Calculated properties

- K$_{2}$Cu$_{2}$SeS (C2/m): DFT (LDA) (remark: doubtful: it includes the strain energy of another functional's geometry) mixing energy relative to KCuSe and KCuS in the P63/mmc structure 2.604 meV atom⁻¹
- K$_{4}$Cu$_{4}$Se$_{3}$S (Imm2): DFT (LDA) (remark: doubtful: it includes the strain energy of another functional's geometry) mixing energy relative to KCuSe and KCuS in the P63/mmc structure 4.511 meV atom⁻¹